First-principles data

Task: estimate the PBEsol result for W on Ga's site in β-Ga2O3 in C2/m (octahedral Ga site, charge +3).
Answer: distance from W to O (the 5th to 6th nearest O) 2.01 Å and stretching force constant between W and O (the 5th to 6th nearest O) 5.4 eV/Å²

Task: estimate the r2SCAN result for a W-for-In substitution (W_In) in indium gallium zinc oxide in R3m, no. 160 (ordered approximant, net defect charge +3 e).
Answer: distance from W to O (the 3 nearest O) 1.90 Å, stretching force constant between W and O (the 3 nearest O) 13.0 eV/Å², distance from W to O (the 4th to 6th nearest O) 2.00 Å and stretching force constant between W and O (the 4th to 6th nearest O) 4.5 eV/Å²